CH3C(O)N adsorbed on the Co(0001) surface was studied in rev-vdW-DF2, where its shortest interfacial N–Co bond, adsorbate N to surface Co equals 1.92 Å, its shortest interfacial O–Co bond, adsorbate O to surface Co equals 2.02 Å, its maximum C-H bond length within the adsorbate equals 1.10 Å, its internal C-C bond length of the adsorbate equals 1.50 Å, its r(C–N) within the adsorbate equals 1.35 Å and its r(C–O) within the adsorbate equals 1.28 Å.